Simulation summary

Hg3Pb3SeS5 (space group No. 8) was studied in DFT (PBEsol), where its conduction-band effective mass equals 0.37 m_0. SnAg2Sc2S6 (space group No. 12) was studied in DFT (r2SCAN), where its conduction-band effective mass equals 0.68 m_0. Within DFT (PBEsol), ScSeS (space group No. 2) (remark: doubtful) is found to have a conduction-band effective mass of 0.24 m_0. Within TASK, FeBaO6I (space group No. 149) (remark: not the ground state) is found to have a conduction-band effective mass of 1.55 m_0. Within HSE12, Ba3CaO4 (space group Pm-3m) is found to have a conduction-band effective mass of 0.51 m_0. Within DFT (PBEsol), Na3Ca3Sb2Bi (space group P-62m) is found to have a conduction-band effective mass of 0.12 m_0. AuLaO (space group No. 166) was studied in vdW-DF2, where its conduction-band effective mass equals 0.68 m_0. Within DFT (PBEsol), Al2InPSb2 (space group No. 44) (remark: doubtful) is found to have a conduction-band effective mass of 0.09 m_0. Sn2PdRuTa2 (space group No. 122) was studied in DFT (PBEsol), where its conduction-band effective mass equals 0.80 m_0. Within TASK, AcFBrI (space group R3m) is found to have a conduction-band effective mass of 0.86 m_0. Within TM, AuTlThS3 (space group No. 63) is found to have a conduction-band effective mass of 0.68 m_0. Within HSE06+D3(BJ), GeBiTe3 (space group No. 162) (remark: doubtful) is found to have a conduction-band effective mass of 0.19 m_0. Within hybrid DFT (HSE06), Cd2SiGePAs3 (space group No. 1) is found to have a conduction-band effective mass of 0.08 m_0. orthorhombic silver gallium sulfide was studied in hybrid DFT (HSE06), where its conduction-band effective mass equals 0.19 m_0. Cu2Tl2GeTe4 (space group No. 42) was studied in HISS, where its conduction-band effective mass equals 0.31 m_0. Al4Te4BrClI2 (space group No. 1) was studied in r2SCAN+rVV10, where its conduction-band effective mass equals 0.39 m_0. Within TASK, Rb2Cu2HfTe4 (space group C222) is found to have a conduction-band effective mass of 0.56 m_0. Within DFT-LDA, a sheet of MgSn4ZnO6 (space group Cm) (1 layer) is found to have a conduction-band effective mass of 0.94 m_0. Within HSE06+D3, a two-dimensional (2D) nanosheet of In2Ca2S5 (space group No. 164) (1 ML) is found to have a conduction-band effective mass of 0.22 m_0. NiSn2F6 (space group No. 147) was studied in HISS (remark: doubtful), where its conduction-band effective mass equals 0.72 m_0. Ga3In3NP4As (space group No. 1) was studied in DFT (r2SCAN), where its conduction-band effective mass equals 0.08 m_0. Within HSE06+D3, a two-dimensional (2D) nanosheet of Sb2SSe2 (space group No. 160) (1 ML) is found to have a conduction-band effective mass of 0.13 m_0. RhKTe2 (space group No. 160) was studied in MVS, where its conduction-band effective mass equals 0.29 m_0. Within r2SCAN+SOC, ThLi2K2S4 (space group No. 12) (remark: doubtful) is found to have a conduction-band effective mass of 0.99 m_0.